Calculated properties

DFT (PBEsol) gives the (110) face of Ti$_{2}$NbSn [Ama2] (8.5 Å thick film) an average DOS within approximately ±0.2 eV of the Fermi level of 1.350 states/eV per atom. DFT-LDA gives a neutral Se-on-Pd antisite defect (Se$_{Pd}$) in a sheet of Pd$_{2}$Se$_{3}$ (20-atom supercell) a calculated HOMO-LUMO energy gap ΔE$_{HL}$ of 0.067 eV. DFT (PBEsol) predicts that CoCu$_{7}$ [P2$_{1}$/m] has a unit cell dimension a of 4.375 Å, a b lattice parameter of 2.484 Å, a unit-cell edge length c of 16.48 Å, a ρ$_{calc}$ of 9.343 g/cm^3, a nearest-neighbor distance averaged over all atoms of 2.484 Å and an angle β between the conventional lattice vectors a and c of 90.04 °. mBEEF predicts that a neutral Mo self-interstitial (Mo$_{i}$) in molybdenum dichloride dioxide [Cc] (30-atom supercell) has a net spin magnetization integrated over the cell of 2 Bohr magnetons and a maximum local spin moment of 2.491 Bohr magnetons.